First-principles data

orthorhombic cesium lead bromide (010) surface, d_slab = 9.1 Å by optB88-vdW -> computed E_g 3.2 eV
B3 zinc oxide (110) surface, d_slab = 4.9 Å by PBE0@PBE -> computed E_g 3.9 eV [experiment: bulk ZnO (zinc blende, F-43m): band gap = 3.27 eV]